First-principles data

crystal, symmetry, case, lab value, theory, result
HfZrSn, P31m, "point defect Na_Hf, 1/9 substitution", -, hybrid DFT (HSE06), density of states within about 0.4 eV of the Fermi level 0.471 states/eV per atom
Ag2In2S3O, Pm, -, -, DFT (r2SCAN), volume 20 Å³ per atom
In4Se3S, -, "Cl substituting for Se (site 3 of 3) in a sheet, 1 in 12", -, hybrid DFT (HSE06), calculated widest gap near the Fermi level 2.171 eV; calculated gap between filled and empty levels 0.000 eV
Sc2CuGa2, P4/mbm, "(100) surface, 6.4 Å film", -, hybrid DFT (HSE06), calculated band gap 0.0 eV
Mg4CuGa(001) surface, C2/c, 7.2 Å slab, -, r2SCAN+SOC, density of states within about 0.2 eV of the Fermi level 0.395 states/eV per atom
rutile magnesium fluoride(101) surface, -, 12.8 Å slab, bulk MgF2 (P42/mnm): band gap 12.0 eV, hybrid DFT (HSE06), calculated band gap 8.3 eV
corundum-type indium oxide, -, "point defect P_O, 1/18 substitution", -, DFT (r2SCAN), calculated gap between filled and empty levels 0.137 eV
BaRhBiO6, P312, "point defect Rh_i×, 27-atom supercell", -, DFT (r2SCAN), largest shift of a host atom 0.358 Å